Calculated properties

Crystal, Symmetry, Case, Functional, Result
ordered Sn₀.₅Si₀.₅O₂, No. 51, -, GLLB-SC, computed bandgap 5.26 eV
AlInO₃, No. 221, at p = 6 GPa, PBE, a 3.674 Å; theoretical density 6.356 g cm⁻³; average distance from each atom to its closest neighbor 1.989 Å; shortest In–neighbor distance in the first coordination shell 2.598 Å; longest In bond length in the first coordination shell 2.598 Å; volumetric strain -3.076 %
ZrSi₇C₈, No. 156, -, PBEsol, CBM effective mass 0.97 m_e
δ-TaN, Fm-3m, -, WC, average v_F 10.03 10⁵ m/s
cubic BaCl₂, -, -, HSE06@PBE, computed bandgap 6.87 eV
InAlScYN₄, No. 8, "uniaxially strained by +2.4% along [001], zero transverse strain", PET-MAD-S 1.6 (machine-learned potential), strain energy E_s 5.512 meV per atom; uniaxial stress σ (positive in tension) 5.939 GPa
ordered CoNi₃Si₁.₅Ge₀.₅, No. 156, -, PET-OMat-S (machine-learned potential), bulk modulus K 202 GPa
LiSi₂, No. 164, -, PBEsol, lowest ω_opt(Γ) (< 0 if imaginary) 200.0 cm-1